DFT results

When Au2SbTe (space group R-3m) is calculated with r²SCAN, the worst-axis ρ0λ is 9.08 ×10⁻¹⁶ Ω m². When tetragonal ZrO2 is calculated with GW (G₀W₀@r²SCAN), the calculated band gap Eg is 6.06 eV. When it is measured, the band gap is 5.8 eV (tetragonal). We ran r²SCAN+rVV10 on triclinic C36H34N4O4 (space group P-1) and found that its ΔE(VB1–VB2) is 0.49 eV. When tetragonal cerium rhodium germanide CeRhGe3 (space group I4mm) is calculated with r²SCAN, the ⟨q_Bader⟩(Ce) is 1.55 e, the ⟨q_Bader⟩(Rh) is -0.93 e and the ⟨q_Bader⟩(Ge) is -0.21 e. We ran r²SCAN on monoclinic Hf1 O5 S1 (space group C2/c) and found that its occupation n_5d per Hf atom is 1.7, its centroid of the occupied Hf 5d PDOS (E_VBM = 0) is -3.31 eV, its occupation n_3p per S atom is 1.2, its centroid of the occupied S 3p PDOS (E_VBM = 0) is -7.02 eV, its occupation n_2p per O atom is 4.9 and its centroid of the occupied O 2p PDOS (E_VBM = 0) is -3.10 eV. When RbTlOsF6 (space group P312) is calculated with r²SCAN, the NN Os–F separation is 1.96 Å, the NN Tl–F separation is 2.72 Å and the NN Rb–F separation is 2.86 Å. We ran r²SCAN on HfO2 (space group P21212) and found that its electron mass parallel to the a-axis is 0.59 m0, its electron mass parallel to the b-axis is 0.86 m0 and its conduction-band effective mass along c is 1.6 m0. We ran r²SCAN on rhombohedral intermetallic BaNi6Ga12 (space group R-3m) and found that its imaginary part of the interband dielectric function at 0.5 eV is 106, its imaginary part of the interband dielectric function at 0.75 eV is 63, its imaginary part of the interband dielectric function at 1 eV is 43, its imaginary part of the interband dielectric function at 1.25 eV is 40, its imaginary part of the interband dielectric function at 1.5 eV is 36 and its imaginary part of the interband dielectric function at 2 eV is 25.